Crystal & Space group & System & Functional & Surface energy [J/m2] \\
\hline
CaAgNiP$_{2}$ & #119 & (100)-oriented surface, 8.1 Å slab & MACE-MPA-0 (machine-learned potential) & 0.75 \\